DFT results

| crystal | space group | functional | DD-r²SCANH direct–fundamental gap difference Eg,dir − Eg [eV] |
|---|---|---|---|
| CaBe2N2 | I4/mcm | DD-r²SCANH | 0.11 |
| Rb2Pb2O3 | P42/nnm | DD-r²SCANH with spin-orbit coupling | 0.00 |
| hexagonal TlCu3S2 | P6_3/mmc | DD-r²SCANH with spin-orbit coupling | 0.03 |
| monoclinic AgReO4 (silver(I) perrhenate) | C2/m | DD-r²SCANH with spin-orbit coupling | 0.10 |
| α-potassium tetrahydroaluminate | - | DD-r²SCANH | 0.00 |
| monoclinic Sr2CaBr6 | P2_1/c | DD-r²SCANH with spin-orbit coupling | 0.00 |
| monoclinic Rb2Ga2SeS3 | Cm | DD-r²SCANH with spin-orbit coupling | 0.00 |
| orthorhombic Cs3SbS4 (cesium thioantimonate(V)) | Pnma | DD-r²SCANH with spin-orbit coupling | 0.00 |
| trigonal Ba3CdTa2O9 (barium cadmium tantalate) | P-3m1 | DD-r²SCANH with spin-orbit coupling | 0.14 |
| monoclinic AgCuSiS3 | Cc | DD-r²SCANH with spin-orbit coupling | 0.00 |
| K3NaO2 | P-4m2 | DD-r²SCANH | 0.11 |
| hexagonal Rb3CuC4 | P6_3/mmc | DD-r²SCANH with spin-orbit coupling | 0.00 |
| ilmenite sodium metabismuthate | - | DD-r²SCANH with spin-orbit coupling | 0.07 |
| monoclinic LaSBr (lanthanum sulfobromide) | P2_1/c | DD-r²SCANH with spin-orbit coupling | 0.06 |
| rock-salt AgBr | Fm-3m | DD-r²SCANH with spin-orbit coupling | 1.60 |
| tetragonal RbBF4 (rubidium fluoroborate) | I4_1/amd | DD-r²SCANH with spin-orbit coupling | 0.00 |
| MgZrF6 | R-3 | DD-r²SCANH with spin-orbit coupling | 0.05 |
| matlockite-type strontium fluoride iodide | - | DD-r²SCANH with spin-orbit coupling | 0.00 |
| rhombohedral RbZnP3O9 | R3 | DD-r²SCANH with spin-orbit coupling | 0.14 |
| ferroelectric caesium dihydrogen arsenate | - | DD-r²SCANH with spin-orbit coupling | 0.00 |
| CaSnO3 | R-3 | DD-r²SCANH with spin-orbit coupling | 0.27 |
| rhombohedral LiAsSe2 | R-3 | DD-r²SCANH with spin-orbit coupling | 0.05 |
| monoclinic SrHfSiO5 | C2/c | DD-r²SCANH with spin-orbit coupling | 0.05 |
| Be3P4O13 | P41212 | DD-r²SCANH | 0.00 |
| tetragonal CsAuCl2 | I4/mcm | DD-r²SCANH with spin-orbit coupling | 0.51 |
| monoclinic BaSi5PN9 | Cm | DD-r²SCANH with spin-orbit coupling | 0.25 |
| trigonal Rb2ZrF6 (rubidium hexafluorozirconate) | P-3m1 | DD-r²SCANH with spin-orbit coupling | 0.00 |
| monoclinic Li5Tc3O13 | P2_1 | DD-r²SCANH with spin-orbit coupling | 0.02 |
| tetragonal KBr·2H2O | I-42d | DD-r²SCANH with spin-orbit coupling | 0.00 |
| K2TeO3 | P-3 | DD-r²SCANH with spin-orbit coupling | 0.23 |
| rhombohedral Cu2PtCl6 | R-3 | DD-r²SCANH with spin-orbit coupling | 0.16 |
| tetragonal RbKO | P4/nmm | DD-r²SCANH with spin-orbit coupling | 0.00 |